Crystal; Space group; Theory; m_dh* [m_e]; Valence band effective density of states N_v at 300 K [cm⁻³]; VB1–VB2 splitting in the spin channel of the VBM [eV]
Mn3Ga2Cl8; C2/m; r2SCAN+U+rVV10; 3.4; 1.6e+20; 0.02